Calculated properties

According to revPBE+D3(BJ), Ga₃P₂N (space group Cmc2₁) (remark: doubtful: it includes the strain energy of another functional's geometry) has a ΔH_mix relative to GaN (P63mc) and GaP (P63mc) of 76.62 meV atom⁻¹.
At the revPBE+D3(BJ) level, Ga₆P₅N (space group P31m) (remark: doubtful: it includes the strain energy of another functional's geometry) shows a ΔH_mix relative to GaN (P63mc) and GaP (P63mc) of 56.41 meV atom⁻¹.